{"formula": "reaction [As(OH)3] + C3H4O4 ⇌ [As(C3H3O4)(OH)2] + H2O in aqueous solution", "case": "ligand, in any protonation state: malonate", "xc": "r2SCAN-D4/SMD//B3LYP-D4 with no outer waters", "remark": "not checked against measurements, and ωB97M-V/SMD's mean absolute error on binding constants is 8.1 log units", "decadic logarithm of Keq at 25 °C": -1.0}
{"formula": "the aqueous equilibrium [WO2F(OH)(H2O)2] + HF ⇌ [WO2F2(H2O)2] + H2O", "xc": "ωB97M-V/SMD//B3LYP-D4 with 12 explicit outer waters", "remark": "not checked against measurements, and ωB97M-V/SMD's mean absolute error on binding constants is 1.8 log units", "decadic logarithm of Keq at 25 °C": 4.1, "standard reaction Gibbs energy at 25 °C [kJ mol⁻¹]": -23.6}
{"formula": "the aqueous equilibrium [MoOF4(H2O)]⁻ + HF ⇌ [MoF5(OH)]⁻ + H2O", "xc": "PBE0-D3(BJ)/SMD//B3LYP-D4 with no outer waters", "remark": "not checked against measurements, and ωB97M-V/SMD's mean absolute error on binding constants is 8.1 log units", "decadic logarithm of Keq at 25 °C": -8.7}
{"formula": "ligand exchange [NbOCl(OH)2(H2O)2] + Cl⁻ + H⁺ ⇌ [NbOCl2(OH)(H2O)2] + H2O in water", "xc": "ωB97M-V/SMD//B3LYP-D4 with no outer waters and a literature proton hydration energy", "remark": "not checked against measurements, and ωB97M-V/SMD's mean absolute error on binding constants is 8.1 log units", "decadic logarithm of Keq at 25 °C": 3.3, "standard reaction Gibbs energy at 25 °C [kJ mol⁻¹]": -18.6}
{"formula": "aqueous equilibrium [B(OH)4]⁻ + C6H6O2 ⇌ [B(C6H4O2)(OH)2]⁻ + 2 H2O", "case": "ligand, in any protonation state: catecholate", "xc": "r2SCAN-D4/SMD//B3LYP-D4 with no outer waters", "remark": "not checked against measurements, and ωB97M-V/SMD's mean absolute error on binding constants is 8.1 log units", "decadic logarithm of Keq at 25 °C": 7.1}
{"formula": "reaction [Hf(OH)4(H2O)2] + C6H6O2 ⇌ [Hf(C6H4O2)(OH)2(H2O)2] + 2 H2O in aqueous solution", "case": "ligand, in any protonation state: catecholate", "xc": "ωB97M-V/SMD//B3LYP-D4 with 12 explicit outer waters", "remark": "not checked against measurements, and ωB97M-V/SMD's mean absolute error on binding constants is 1.8 log units", "decadic logarithm of Keq at 25 °C": 6.0, "standard reaction Gibbs energy at 25 °C [kJ mol⁻¹]": -34.0}
{"formula": "aqueous equilibrium [VO(OH)3] + H2O2 + H2O ⇌ [VO(O2)(OH)(H2O)3]", "case": "ligand, in any protonation state: peroxide", "xc": "ωB97M-V/C-PCM//B3LYP-D4 with no outer waters", "remark": "not checked against measurements, and ωB97M-V/SMD's mean absolute error on binding constants is 8.1 log units", "decadic logarithm of Keq at 25 °C": -4.5}
{"formula": "aqueous equilibrium [SbCl3(OH)]⁻ + Cl⁻ + H⁺ ⇌ [SbCl4(H2O)]⁻", "xc": "DLPNO-CCSD(T)/CBS//B3LYP-D4 plus ωB97M-V/SMD solvation with no outer waters and a literature proton hydration energy", "remark": "not checked against measurements, and ωB97M-V/SMD's mean absolute error on binding constants is 8.1 log units", "decadic logarithm of Keq at 25 °C": 5.0}
{"formula": "the aqueous equilibrium [WO4]²⁻ + C4H6O6 ⇌ [WO2(C4H3O6)(OH)(H2O)]²⁻", "case": "ligand, in any protonation state: L-tartrate", "xc": "LC-ωPBE-D3(BJ)/SMD//B3LYP-D4 with no outer waters", "remark": "not checked against measurements, and ωB97M-V/SMD's mean absolute error on binding constants is 8.1 log units", "decadic logarithm of Keq at 25 °C": 13.6}
{"formula": "ligand exchange [WO2Cl(OH)(H2O)2] + Cl⁻ + H⁺ ⇌ [WO2Cl2(H2O)2] + H2O in water", "xc": "DLPNO-CCSD(T)/CBS//B3LYP-D4 plus ωB97M-V/SMD solvation with no outer waters and a literature proton hydration energy", "remark": "not checked against measurements, and ωB97M-V/SMD's mean absolute error on binding constants is 8.1 log units", "decadic logarithm of Keq at 25 °C": 4.9}
{"formula": "ligand exchange [MoO2Cl(OH)(H2O)2] + Cl⁻ + H⁺ ⇌ [MoO2Cl2(H2O)2] + H2O in water", "xc": "LC-ωPBE-D3(BJ)/SMD//B3LYP-D4 with no outer waters and a literature proton hydration energy", "remark": "not checked against measurements, and ωB97M-V/SMD's mean absolute error on binding constants is 8.1 log units", "decadic logarithm of Keq at 25 °C": 6.2}
{"formula": "formation of [PtCl4(OH)2]²⁻ from [PtCl3(OH)3]²⁻, Cl⁻ and H⁺ in aqueous solution with release of H2O", "xc": "PBE0-D3(BJ)/SMD//B3LYP-D4 with 12 explicit outer waters", "remark": "not checked against measurements, and ωB97M-V/SMD's mean absolute error on binding constants is 1.8 log units", "decadic logarithm of Keq at 25 °C": 5.3}